Computed values

PBEsol gives cubic NaCd12In in Fm-3c a ΔE_f of 0.0 eV per atom.
r2SCAN predicts that Cu2ZnSiTeSe3 in Cm has a ΔE_f of -0.4 eV per atom.
PBEsol gives trigonal BaGa2H in P3m1 a ΔE_f of -0.4 eV per atom.
r2SCAN gives hexagonal KNbS2 in P6_3/mmc a ΔE_f of -1.4 eV per atom.
r2SCAN+rVV10 gives orthorhombic Rb2SnBr2F2 in Pnma a ΔE_f of -2.2 eV per atom.
r2SCAN predicts that tetragonal Sc2InGe2 in P4/mbm has a ΔE_f of -0.6 eV per atom.
r2SCAN+rVV10 predicts that tetragonal HfTaTe in P4/nmm (spin-unpolarized) has a ΔE_f of -0.5 eV per atom.
HSE06+D3 predicts that tetragonal AuBTe2 in I-42d has a ΔE_f of 0.2 eV per atom.